First-principles data

the bands' velocities (r2SCAN, with PBEsol's spin-orbit correction) run on tetragonal PdPtAl4 (P4/mmm), spin-orbit: if heavy finished: Drude plasma frequency from r2SCAN, SOC-corrected where applicable = 7.45 eV
the bands' velocities (r2SCAN, with PBEsol's spin-orbit correction) run on orthorhombic TiW3B4 (Pmm2), spin-orbit: if heavy finished: Drude plasma frequency from r2SCAN, SOC-corrected where applicable = 5.29 eV
the bands' velocities (r2SCAN, with PBEsol's spin-orbit correction) run on rhombohedral CaIrAl4As2 (R-3m), spin-orbit: if heavy finished: Drude plasma frequency from r2SCAN, SOC-corrected where applicable = 2.94 eV
the bands' velocities (r2SCAN, with PBEsol's spin-orbit correction) run on rock salt hafnium monocarbide, spin-orbit: if heavy finished: Drude plasma frequency from r2SCAN, SOC-corrected where applicable = 3.38 eV
the bands' velocities (r2SCAN, with PBEsol's spin-orbit correction) run on trigonal Pt3TeSe2 (P-3m1), spin-orbit: if heavy finished: Drude plasma frequency from r2SCAN, SOC-corrected where applicable = 4.77 eV
the bands' velocities (r2SCAN, with PBEsol's spin-orbit correction) run on monoclinic AsTeSe4 (C2/m) finished: Drude plasma frequency from r2SCAN, SOC-corrected where applicable = 2.96 eV
the bands' velocities (r2SCAN, with PBEsol's spin-orbit correction) run on monoclinic LaYIn2Bi4 (Pm), spin-orbit: if heavy finished: Drude plasma frequency from r2SCAN, SOC-corrected where applicable = 3.28 eV
the bands' velocities (r2SCAN, with PBEsol's spin-orbit correction) run on In2SbTe (P4/mmm), spin-orbit: if heavy finished: Drude plasma frequency from r2SCAN, SOC-corrected where applicable = 5.81 eV
the bands' velocities (r2SCAN, with PBEsol's spin-orbit correction) run on rhombohedral ScHfSiAs (R3m), spin-orbit: if heavy finished: Drude plasma frequency from r2SCAN, SOC-corrected where applicable = 3.34 eV
the bands' velocities (r2SCAN, with PBEsol's spin-orbit correction) run on hexagonal TaBeB (P63/mmc), spin-orbit: if heavy finished: Drude plasma frequency from r2SCAN, SOC-corrected where applicable = 2.02 eV
the bands' velocities (r2SCAN, with PBEsol's spin-orbit correction) run on rhombohedral Na2ScIn3Te6 (R-3m), spin-orbit: if heavy finished: Drude plasma frequency from r2SCAN, SOC-corrected where applicable = 2.67 eV